HSE06 ΔSCF on r2SCAN+rVV10 geometries gives a Si atom (bonded to 2 H and 2 I) of intact adsorbed SiH2I2 on clean GaN(101̄0) surface (at a coverage of 1.01/nm²) (remark: its lab check passed, but had no case like this; at best metastable, as a reacted form is lower; less sure, as electrons probably drifted into a level that the hole pulls down) a core-level Si 2p3/2 binding energy (from the vacuum level of the adsorbate-free surface, calibrated to one measured line) of 107.66 eV.
HSE06 ΔSCF on r2SCAN+rVV10 geometries predicts that a surface Si atom (bonded to 2 Si and Ge, and to O of the adsorbate; 2.8 Å below the adsorbate-free surface's top heavy atom) beside reacted RuO4 (split into O2Ru (on Ge and Si), O (on Si) and O (on Ge and Si)) on (100) surface of Si₀.₅Ge₀.₅ with each dimer capped by OH at silicon and H at germanium, the groups alternating sides along the row (at a coverage of 0.82/nm²) (remark: its lab check passed, but had no case like this; one random arrangement of the alloy; other products may be lower) has a core-level Si 2p3/2 binding energy (from the vacuum level of the adsorbate-free surface, calibrated to one measured line) of 104.84 eV and a core-level Si 2p3/2 binding-energy shift (relative to the substrate's own line) of 1.11 eV.
HSE06 ΔSCF on r2SCAN+rVV10 geometries predicts that a surface Si atom (bonded to 3 Si, and to Si of the adsorbate; 0.3 Å below the adsorbate-free surface's top heavy atom; one of 3 alike) beside the adsorbed product of the step SiCl3* → SiCl2* + Cl* (earlier: Si2Cl6 dissociates at its bond to SiCl3; SiCl3 = trichlorosilyl) on clean Si(100)-p(2×2) with buckled dimers (at a coverage of 0.85/nm²) (remark: its lab check passed, but had no case like this; the product may have lower forms) has a core-level Si 2p3/2 binding energy (from the vacuum level of the adsorbate-free surface, calibrated to one measured line) of 104.63 eV and a core-level Si 2p3/2 binding-energy shift (relative to the substrate's own line) of 0.34 eV.
PBEsol ΔSCF on r2SCAN+rVV10 geometries gives a surface Si atom (bonded to 3 Co and 3 Si, and to W of the adsorbate; level with the adsorbate-free surface's top heavy atom) beside reacted WCl6 (split into Cl5W (on Co and Si) and Cl (on Si)) on bare CoSi2(111), ending in a Si-Co-Si trilayer (coverage 0.91 per nm²) (remark: its lab check passed, but had no case like this; other products may be lower) a core-level Si 2p3/2 binding energy (from the Fermi level, calibrated to one measured line) of 98.97 eV and a core-level Si 2p3/2 binding-energy shift (relative to the substrate's own line) of -0.60 eV.